Simulation summary

With PBE+D3(BJ), we obtain for the neutral Te self-interstitial in trigonal tellurium [#152] (27-atom cell) a maximum displacement of a host atom from its unrelaxed position of 0.976 Å.

Calculations on Hg substituting for Sb in SbVS4 [P-6m2] (1 in 4) with PBE+D3(BJ) yield a unit cell dimension a of 3.375 Å, a length of lattice vector c of 11.32 Å, a doped-site bond distance d_avg, averaged over the 6 nearest neighbours of 2.634 Å and an atomic volume change ΔΩ/Ω_0 of -3.481 %.

Calculations on triclinic NaLiH₈N₆C₆O₈ [#1] with PBE+D3(BJ) yield an average volume per atom of 9.5 Å3/atom.

Calculations on orthorhombic Sn₂CuAu [#58] with PET-OMat-S (machine-learned potential) yield a formation energy from the elements of -0.12 eV atom⁻¹.

Calculations on C substituting for N (site 1 of 3) in Sc4AlInN6 [C2] (1 in 24) with r2SCAN meta-GGA (remark: doubtful: it includes the strain energy of another functional's geometry) yield a ΔE_sub of 4.06 eV.

Calculations on the (11-20) surface of Si2CGe [P63mc] (6.9 Å film) with DFT (PBEsol) yield a surface formation energy of 0.45 J/m^2.

With PET-MAD-S 1.6+D3(BJ) (machine-learned potential), we obtain for an isolated sheet of brucite MgH₂O₂ (5 layers) a cleaving energy of 0.63 J/m^2.

Calculations on monoclinic ReMoSe₄ [#8] with PBE+D3(BJ) yield an electronic density of states near the Fermi level (within about 0.2 eV) of 0.409 states/eV per atom.